formula & case & theory & result \\
\hline
first transition state for W-O bond cleavage by F⁻ in the WO3 cluster model WO2(OH)-OWO2OH in water & no further explicit waters, etchant at 1 mol/L, a path on which the metal first binds the new group; at this point: W-F forms and H transfer & ωB97M-V/SMD//B3LYP-D4 & W-O Wiberg bond order (bond to the leaving group) 0.77; intrinsic atomic orbital charge on the central W 2.11 e; intrinsic atomic orbital charge on the leaving O -0.83 e; W-F Wiberg bond order (forming bond) 0.14 \\
TS4 for the aqueous cleavage of the W-O bond in the WO2(OH)-OWO2OH cluster model of WO3 by H3PO4 & 4 further explicit waters, etchant at 1 mol/L, a path on which the metal first binds the new group; at this point: W-O breaks & ωB97M-V/SMD//B3LYP-D4 & W-O Wiberg bond order (bond to the leaving group) 0.04; intrinsic atomic orbital charge on the central W 2.09 e; intrinsic atomic orbital charge on the leaving O -0.80 e \\